| formula | space group | system | method | remark | substitution energy [eV] |
|---|---|---|---|---|---|
| Cu2CdSiS4 | Pmn21 | Cl substituting for S (site 1 of 3), 1 in 16 | LDA | doubtful: it includes the strain energy of another functional's geometry | 1.71 |